Simulation summary

Within r2SCAN, substitutional Ru on the In site in InAl₃P₄ [P4̄3m] (an ordered alloy) is found to have a Bader charge of the Ru atom in charge state +1 of 0.25 e, a Bader charge of the Ru atom in charge state 0 of 0.23 e, a Bader charge of the Ru atom in charge state -1 of 0.19 e and a Bader charge of the Ru atom in charge state -2 of 0.12 e.
Within r2SCAN, substitutional Ru on the Al site in InAlP₂ [P4̄m2] (remark: this charge state isn't settled) is found to have a Bader charge of the Ru atom in charge state -1 of 0.21 e and a Bader charge of the Ru atom in charge state -2 of 0.14 e.
Ru in an interstitial position in orthorhombic antimony sulfide was studied in r2SCAN+rVV10, where its Bader charge of the Ru atom in charge state +6 equals 0.67 e, its Bader charge of the Ru atom in charge state +3 equals 0.64 e, its Bader charge of the Ru atom in charge state +2 equals 0.50 e, its Bader charge of the Ru atom in charge state -2 equals 0.18 e and its Bader charge of the Ru atom in charge state -4 equals -0.19 e.
Within r2SCAN, substitutional Ru on the Zn site in ZnO (zinc(II) oxide) (remark: this charge state isn't settled) is found to have a Bader charge of the Ru atom in charge state +3 of 1.94 e, a Bader charge of the Ru atom in charge state +2 of 1.69 e, a Bader charge of the Ru atom in charge state +1 of 1.43 e and a Bader charge of the Ru atom in charge state 0 of 1.05 e.